Task: estimate the r²SCAN+rVV10 result for Sc4GaN5 in Immm (on the lattice of Sc4InN5).
Answer: m_h* (harmonic average over directions) 0.414 mₑ

Task: estimate the MEAM (force field) result for beta-CuPd (+2% biaxial strain in the (001) plane).
Answer: lowest q = 0 optical phonon frequency ν_opt (minus sign if imaginary) 164.9 cm-1